First-principles data

At the ωB97X-D3(BJ) level, the transition state of the gas-phase ligand exchange Ta((CH3)3CN)(N(CH3)2)3 + SiH2I2 → Ta((CH3)3CN)(N(CH3)2)2I + SiH2IN(CH3)2 (singlet path, step 2 of 2) shows a Ta-N distance (bond that the reaction breaks) of 2.32 Å, a Ta-N Mayer bond order (bond that the reaction breaks) of 0.37, a Si-I distance (bond that the reaction breaks) of 2.69 Å, a Si-I Mayer bond order (bond that the reaction breaks) of 0.65, a Ta-I distance (bond that the reaction forms) of 2.87 Å and a Ta-I Mayer bond order (bond that the reaction forms) of 0.56.